* Li<sub>5</sub>Tl<sub>2</sub> (space group R-3m), neutral lithium vacancy (site 2 of 3), 28-atom simulation cell: r2SCAN+D3(BJ) mean density of states in a window of roughly ±0.4 eV centred on E<sub>F</sub> 0.352 states/eV per atom